## intermediate in the aqueous oxidation of the Ge-Ge bond of Ge(OH)3-GeH3 (a cluster model of germanium) by H2O2 with F⁻, 3 further explicit waters, etchant at 1 mol/L, its parts already together, multistep oxidation; at this point: adduct
B3LYP-D4/C-PCM results
Ge-Ge distance (bond to the leaving group): 2.438 Å

## p(2×2) asymmetric-dimer phase of clean Si0.5Ge0.5(100), Cl atom (in Cl5Si2; bonded to Si; Cl-Si 2.07 Å; one of 4 alike) of reacted Si2Cl6 (split into Cl5Si2 (on Ge) and Cl (on Si)), surface coverage 0.82 nm⁻²
HSE06 ΔSCF on r2SCAN+rVV10 geometries results
remark: its lab check passed, but had no case like this; one random arrangement of the alloy; other products may be lower
core-level Cl 2p3/2 binding energy (from the vacuum level of the adsorbate-free surface, calibrated to one measured line): 204.70 eV

## α-cristobalite SiO2(101) with 4.9 single silanols per nm², Zr atom (in C9H17N2O3Zr; bonded to 2 N and 3 C, and to O of the surface) of the adsorbed product of the step O-Zr(C5H5)(NMe2)2* + O3 → O-Zr(NMe2)2(C5H5O3)* (earlier: ZrCp(NMe2)3 binds at O-H and loses NMe2 as HNMe2), coverage 0.61 per nm²
r2SCAN ΔSCF on r2SCAN+rVV10 geometries results
remark: its lab check passed, but had no case like this; its calibration, in a metal, may not carry over; the product may have lower forms; less sure for a transition metal in a compound
core-level Zr 3d5/2 binding energy (from the vacuum level of the adsorbate-free surface, calibrated to one measured line): 186.14 eV

## the gas-phase insertion Ti(CH3)Cl3 + SiF2 → Ti(SiF2CH3)Cl3
ωB97M-V//ωB97X-D3(BJ) results
remark: this method missed its lab check on transition metals' reaction enthalpies
reaction enthalpy at 298 K: -126.6 kJ/mol
Gibbs energy of reaction at 100 °C and 1 bar: -64.9 kJ/mol
Gibbs energy of reaction at 200 °C and 1 bar: -46.9 kJ/mol
Gibbs energy of reaction at 300 °C and 1 bar: -28.7 kJ/mol
Gibbs energy of reaction at 400 °C and 1 bar: -10.5 kJ/mol

## amorphous oxide with a metal composition of In:Ga:Zn = 3:2:1, O atom (neighbours Zn at 2.02 Å (which has 4 O), Zn at 2.08 Å (4 O), In at 2.13 Å (5 O), In at 2.44 Å (6 O), In at 2.45 Å (5 O); 2.45 Å from the defect) at interstitial H (charge -1; as H on metal; nearest metals In at 1.9 Å, In at 1.9 Å, Zn at 2.3 Å, In at 2.7 Å and Ga at 3.3 Å)
LAK ΔSCF on r2SCAN geometries results
remark: not checked against measurements; a learned potential made the glass; usually not the lowest form at this charge; without the cell's charged background, about 0.2 eV higher per unit of positive charge
core-level O 1s binding-energy shift (relative to its element's mean in the defect-free film): -0.49 eV

## amorphous InGaZnO4, metal with the most spin at an O vacancy holding one H (charge 0; with one electron trapped on metals)
DFT-r2SCAN results
remark: not checked against measurements; a learned potential made the glass; this method's Ga and In couplings were 30 to 70% too small in two measured radicals; the isotropic part lacks core polarization; such forms are almost never the stable ones; most sites may ionize in a larger cell; some sites aren't minima in HSE06; some sites have a separate and much higher structure than the next lower charge's
isotropic ⁶⁹Ga hyperfine coupling (mean over 9 sites where that is Ga): 2448 MHz
isotropic ⁶⁹Ga hyperfine coupling (lowest of 9 sites where that is Ga): 865 MHz
isotropic ⁶⁹Ga hyperfine coupling (highest of 9 sites where that is Ga): 3436 MHz
scatter (1σ) of the isotropic ⁶⁹Ga hyperfine coupling (over 9 sites where that is Ga): 797 MHz

## metal-ferroelectric-metal stack of (001)-oriented P4mm BaTiO3 and Fe(001) electrodes at zero bias, 16 cation planes thick, ending in TiO2 below and BaO above, bcc Fe strained to fit the film, abrupt single-domain model, polarized away from the top interface
r2SCAN+rVV10 results
remark: not checked against measurements
out-of-plane strain in the film's middle (relative to the bulk at the same in-plane lattice): -0.3 %
mean out-of-plane polar cation-anion offset in the bulk: 0.14 Å

## h-boron nitride in P63/mmc, complex of a nitrogen-on-boron antisite and an interstitial hydrogen atom, at the measured lattice, charge -2, spin 1/2, about C1 symmetry, nucleus: B with 3 N at 1.43 to 1.44 Å, 2.39 Å from the atom with the most spin
DFT-HSE06 results
remark: in a test radical the isotropic part was over 25% off the all-electron value
isotropic ¹¹B hyperfine coupling a: 29.5 MHz
axial ¹¹B hyperfine coupling b (A∥ = a + 2b): 5.59 MHz

## H3PO4-assisted hydrolysis of the Si–N bond in the silicon nitride cluster model Si(NH2)3-NHSiH3 in aqueous solution, 3 extra explicit H2O, [etchant] = 1 M, associative pathway
ωB97M-V/SMD//B3LYP-D4 results
remark: this method missed its lab check
Gibbs energy of the reactant complex relative to the separated reactants (25 °C): -12.7 kJ/mol
Gibbs energy of the first intermediate relative to the separated reactants (adduct, 25 °C): -14.4 kJ/mol
Gibbs energy of the second transition state relative to the separated reactants (2 H transfers, 25 °C): -7.3 kJ/mol
Gibbs energy of the second intermediate relative to the separated reactants (adduct, 25 °C): -62.9 kJ/mol
Gibbs energy of the third intermediate relative to the separated reactants (adduct, 25 °C): -37.9 kJ/mol

## otherwise clean AlN(10-10), reaction SiH2Cl2(g) + NH2* → NH(SiH2Cl)* + HCl(g) (exchange with a surface group; the two bonds swap partners) at a surface Al atom, a neighbouring N bears H, 1.23 nm² cell
rev-vdW-DF2//r2SCAN+rVV10 results
remark: not checked against measurements; the reference surface relaxed to a lower form; the surface rearranged as it relaxed
adsorption energy before reaction (negative if bound): -3.03 eV
reaction energy (from the separated reactants to the separated products): 0.06 eV

## 2H-tungsten diselenide, complex of a nitrogen-for-selenium substitution and a selenium-site vacancy, 2H polytype, at the measured lattice, charge 0, C1 but nearly C3v symmetry, local vibrational mode: the highest of 3, mainly a stretch of W-N
DFT-r2SCAN results
harmonic wavenumber: 704 cm-1
harmonic wavenumber (¹⁵N in place of ¹⁴N at the defect's N): 681 cm-1

## monoclinic zirconia, complex of a silicon-for-zirconium substitution and a strontium-for-zirconium substitution, charge -2, C1 symmetry, local vibrational mode: the 3rd highest of 3, mainly a stretch of O-Si
DFT-r2SCAN results
remark: its lab check passed, but had no case like this; the structure may be metastable in r2SCAN
harmonic wavenumber: 864 cm-1
harmonic wavenumber (³⁰Si in place of ²⁸Si at the defect's Si): 859 cm-1
harmonic wavenumber (¹⁸O in place of ¹⁶O at an O 1.66 Å from the defect's Si): 834 cm-1

## bare MgO (100) substrate, Mo atom (bonded to 6 C) of intact adsorbed Mo(CO)6, surface coverage 0.71 nm⁻²
r2SCAN ΔSCF on r2SCAN+rVV10 geometries results
remark: its lab check passed, but had no case like this; its calibration, in a metal, may not carry over; a bond of the surface opens; less sure for a transition metal in a compound
core-level Mo 3d5/2 binding energy (from the vacuum level of the adsorbate-free surface, calibrated to one measured line): 232.70 eV

## pristine W(110), C atom (bonded to 3 H and N; one of 6 alike) of intact adsorbed SiH(NMe2)3, surface coverage 0.88 nm⁻²
r2SCAN on r2SCAN+rVV10 geometries results
remark: at best metastable, as a reacted form is lower
Bader charge of C (ground state): 0.29 e
Bader charge of C (with the core hole, counting its charge): -0.81 e
adsorbate's gain of Bader electrons with the core hole (which overstates the charge transfer): 0.56
range of the initial-state C 1s shifts over the like atoms (highest less lowest): 0.05 eV

## β-Ga2O3 in C2/m, Zn on Ga's site, on the Ga site with 4 O neighbours at a mean 1.84 Å, net spin 2 μB at charge +1 and 1 μB at charge 0, in a metastable form at charge 0
HISS results
remark: such barriers missed their lab check, and real ones can be far lower
Marcus capture barrier (electron capture at charge +1): 1.38 eV

## nitrogen substituting for oxygen in amorphous gallium zinc oxide with Ga:Zn = 1:2, site: O, original coordination: 2 Ga (1.89, 1.95 Å) + 2 Zn (2.09, 2.15 Å), Fermi level: CBM, reference states: ½N2 and ½O2
DD-PBE0 results
remark: a learned potential made the glass; not checked against measurements, and a related check on crystals missed; a single hole may be bound too weakly; one site in one model; may include the glass's own relaxation
formation energy (charge 0): 4.35 eV

## orthorhombic Hf0.5Zr0.5O2 between TiN(111) electrodes with 5.6 more O per nm², Ti atom (bonded to 2 N at 2.11 Å, 3 O at 2.15 to 2.25 Å and 1 Ti at 2.89 Å; 2.0 Å from the defect's centre; in the electrode's outer plane that the polarization points towards) at an N vacancy (1.1 Å into the electrode from the electrode's outer plane that the polarization points towards) in a stack
LAK ΔSCF on r2SCAN geometries results
remark: atoms' shifts narrowly missed their lab check; one small model of the interface; the oxide has a head-to-head domain wall
core-level Ti 2p3/2 binding energy (from the Fermi level, calibrated to one measured line): 454.48 eV
core-level Ti 2p binding-energy shift (relative to the mean line inside the electrode without the defect): -0.54 eV

## ferroelectric orthorhombic hafnium oxide, complex of a fluorine-for-oxygen substitution and a silicon-for-hafnium substitution, charge +1, at a 3-fold site of O, C1 symmetry, local vibrational mode: the highest of 3
RPBE at r2SCAN's lattice results
remark: its lab check passed, but had no case like this
harmonic wavenumber: 971 cm-1

## tetragonal (P42/nmc) Hf0.5Zr0.5O2 with Ga on 3.12% of the cation sites and P on 3.12% of the cation sites, stress-free, one quasi-random Hf15Zr15GaPO64 cell
DFT-r2SCAN results
remark: not checked against measurements
shortest edge of the pseudocubic cell: 5.068 Å
middle edge of the pseudocubic cell: 5.076 Å
longest edge of the pseudocubic cell: 5.214 Å

## gallium antimonide in F-43m, P = 8 GPa, hydrostatic and constant
DFT-PBEsol results
lattice constant a: 5.879 Å
expt.: GaSb (F-43m) at ambient pressure: a = 6.096 Å (300 K)

## amorphous oxide of In and Ga in the atomic ratio 1:5, In atom (with a share of the trapped electrons; neighbours O at 2.15, 2.20, 2.33 and 2.34 Å; nearest metal Ga at 2.62 Å; 2.82 Å from the defect) at interstitial H (charge -1; as a hydroxyl; nearest metals Ga at 2.3 Å, Ga at 2.7 Å, Ga at 2.7 Å, Ga at 2.7 Å and In at 2.8 Å)
DFT-r2SCAN results
remark: not checked against measurements; a learned potential made the glass; metals trap two of the electrons, and in HSE06 such forms are almost never as stable as charge +1; includes a lasting rearrangement of the glass; without the cell's charged background, about 0.2 eV higher per unit of positive charge; with the core hole its sign may differ
initial-state In 1s binding-energy shift (relative to its element's mean in the defect-free film): 0.25 eV
initial-state In 1s binding-energy shift (relative to the same atom without the defect): -0.31 eV

## copper dialuminide in I4/mcm, Ru_Cu + C_i defect complex, θ-type cell of 96 sites, r = 3.92 Å, 1 common host neighbour, 4 Al around C
DFT-r2SCAN results
shortest C-Al distance: 1.95 Å

## cubic yttrium oxide, complex of a germanium-for-yttrium substitution and a silicon-for-yttrium substitution, charge 0, on the Y site with 6 O at 2.25 to 2.33 Å and the Y site with 6 O at 2.28 Å, atom: O with 1 Si at 1.65 Å and 2 Y at 2.46 to 2.54 Å, 1.6 Å from the defect
r2SCAN ΔSCF results
remark: such values missed their lab check
core-level O 1s binding-energy shift (relative to the perfect crystal): 0.39 eV
initial-state part of the O 1s shift (relative to the perfect crystal): 0.05 eV
final-state (screening) part of the O 1s shift (relative to the perfect crystal): 0.34 eV

## AlMo3 in Pm-3n, Cr3Si structure, under uniaxial tensile stress along [111]
DFT-r2SCAN results
remark: this method missed its lab check
ideal tensile strength (first peak of the true stress): 34.0 GPa
ratio of the ideal strength to the Young's modulus: 0.117